DFT results

Q: What does DD-PBE0 on HSE06 geometries give for Mg_Al-Ge_Al in sapphire (aluminum(III) oxide) (charge -1, spin 1/2, about C3 symmetry, nucleus: Mg with 6 O at 1.95 to 2.11 Å, part of the defect, 2.72 Å from the atom with the most spin) (remark: this charge is never the stable one; the isotropic part lacks core polarization)?
A: The ²⁵Mg Fermi contact term a_iso is 0.38 MHz and the anisotropic ²⁵Mg hyperfine coupling constant b (A∥ = a + 2b) is -0.11 MHz.